First-principles data

[DFT (LDA)] PbGaSc₃ [Pm3̄m]: B0 = 64 GPa
[N12] CuVAs [P4/nmm]: B0 = 141 GPa
[PET-OMAD-S (machine-learned potential)] ordered GaP₀.₂As₀.₆Sb₀.₂ [Imm2]: B0 = 63 GPa
[PET-OMAD-S (machine-learned potential)] Al₂Ga₃InN₆ [Pmm2]: B0 = 175 GPa
[DFT (r2SCAN)] BaSr7Sn16 [Pm]: B0 = 25 GPa
[PET-OMat-S (machine-learned potential)] Zn3Au4Sn [Im-3m] (remark: doubtful: the cell is unstable against strain in DFT): B0 = 86 GPa
[PET-OMat-S (machine-learned potential)] CuRh₂Y₂ [Immm]: B0 = 104 GPa
[DFT (PBEsol)] NiSrGe [P4/nmm]: B0 = 36 GPa
[PET-MAD-S 1.6 (machine-learned potential)] ScIn2AlN4 [Amm2]: B0 = 149 GPa
[MACE-MPA-0 (machine-learned potential)] NaBVO4 [I-4]: B0 = 54 GPa
[hybrid DFT (HSE06)] GdSbO₄ [P2/c]: B0 = 122 GPa
[SevenNet-0 (machine-learned potential)] BeCu2SnSe4 [I-4]: B0 = 62 GPa
[DFT (PBEsol)] Pt₂CoMn₅ [I4/mmm] (remark: doubtful): B0 = 217 GPa
[DFT (PBEsol)] W₃Ta₂Hf [Cmm2]: B0 = 227 GPa
[PET-MAD-S 1.6 (machine-learned potential)] Sr2Mg2Pt2Si3Ge [C2]: B0 = 77 GPa
[PET-MAD-S 1.6 (machine-learned potential)] TaIrGe [F-43m]: B0 = 191 GPa
[HISS] Cu₂NiTa [P4/mmm]: B0 = 186 GPa
[DFT (PBEsol)] TiLiNO [P6̄m2]: B0 = 185 GPa
[DFT (PBEsol)] GaYF₆ [R3̄]: B0 = 9 GPa
[MACE-MPA-0+D3(BJ) (machine-learned potential)] Pt₃SnS₆Se₂ [P3m1]: B0 = 51 GPa
[DFT (PBEsol)] Al₂In₂AsBi₃ [Pmm2]: B0 = 43 GPa
[DFT (LDA)] antifluorite potassium sulfide: B0 = 24 GPa
[DFT (r2SCAN)] TlRbGe₂Cl₆ [R3] (remark: doubtful: it relaxed to a cell whose proportions differ from the given one's by over 8%): B0 = 8 GPa
[hybrid DFT (HSE06)] ordered SnS₁.₇₅Te₀.₂₅ [R3m]: B0 = 42 GPa
[DFT (PBEsol)] MoTi₂Nb [Fm3̄m]: B0 = 164 GPa
[DFT (LDA)] L21 GaNi₂V: B0 = 226 GPa
[DFT (r2SCAN)] ordered Ge₀.₇₅Sn₀.₂₅O₂ [Pmmm]: B0 = 238 GPa
[MACE-MPA-0 (machine-learned potential)] TiMoZr₂Si₄ [Pm]: B0 = 155 GPa
[DFT (PBEsol)] PbTlYI₆ [P312]: B0 = 14 GPa
[DFT (PBEsol)] InRuBa₂O₆ [Fm3̄m] (remark: not the ground state): B0 = 154 GPa
[SevenNet-l3i5 (machine-learned potential)] ordered MgSn₀.₅Si₀.₅As₂ [I4̄]: B0 = 53 GPa
[hybrid DFT (HSE06)] ZrZnCu4 [F-43m]: B0 = 129 GPa